First-principles data

Task: estimate the harmonic transition-state theory on rev-vdW-DF2 result for the elementary step CHCCHCO* + * → CHCCH* + CO* on Rh(100) (remark: this method missed its lab check on barriers).
Answer: log₁₀ of the forward rate constant kf (s⁻¹) at 200 °C 6.5, log₁₀ of the forward rate constant kf (s⁻¹) at 300 °C 7.7, log₁₀ of the forward rate constant kf (s⁻¹) at 400 °C 8.5, log10 of the reverse rate constant in s⁻¹ at 300 °C, per site at unit coverages 1.2 and log10 γ at 300 °C, γ = reaction probability per gas-surface collision 0.0

Q: What does transition-state theory on r2SCAN+rVV10 give for the ligand transfer F* + SiHCl(CH3)2 → Cl* + SiHF(CH3)2, which hands Cl to a top Ga atom (originally bonded to 5 F) on GaF3 in amorphous form (cell area 1.39 nm²) (remark: this method missed its lab check on barriers; one site of one small amorphous model)?
A: The log10 of the gas-surface reaction rate per open site in s⁻¹ at 1 Torr and 150 °C, gas phase as the initial state is 3.9, the log10 of the gas-surface reaction rate per open site in s⁻¹ at 1 Torr and 250 °C, gas phase as the initial state is 3.2, the log10 of the gas-surface reaction rate per open site in s⁻¹ at 1 Torr and 350 °C, gas phase as the initial state is 2.7, the log10 of the surface reaction rate constant in s⁻¹ at 150 °C, from the adsorbed state is 9.1, the log10 of the surface reaction rate constant in s⁻¹ at 250 °C, from the adsorbed state is 9.7 and the log10 of the surface reaction rate constant in s⁻¹ at 350 °C, from the adsorbed state is 10.1.